Simulation summary

Cr2Pd5Pt [I4/mmm] by GGA-PBEsol (remark: not the ground state) → density of electronic states g(E) within roughly 0.4 eV on either side of the Fermi level 1.206 states/eV per atom, near-E_F spin polarization 53.90 %, modulus of rigidity (Hill average) 91.75 GPa, E_VRH 239.9 GPa, maximum atom-resolved spin moment 2.668 μ_B, E_MAE (easy axis > 0) 0.349 meV/atom
Sr₂PtZn₇ [C222, #21], Ni(Zn) defect (site 4 of 5), site fraction 1/21 by r²SCAN+rVV10 → density of electronic states g(E) within roughly 0.4 eV on either side of the Fermi level 0.469 states/eV per atom